{"compound": "Cu7Mn", "space_group": "Fm-3m", "system": "300 K", "method": "r2SCAN meta-GGA", "cubic forces at classical thermal displacements percent of harmonic": 19, "four phonon percent of heat carrying phonons scattering": 14}
{"compound": "CuKO4P", "space_group": "Cmce", "system": "300 K", "method": "r2SCAN meta-GGA", "cubic forces at classical thermal displacements percent of harmonic": 15, "four phonon percent of heat carrying phonons scattering": 17, "tunnelling percent of conductivity": 13}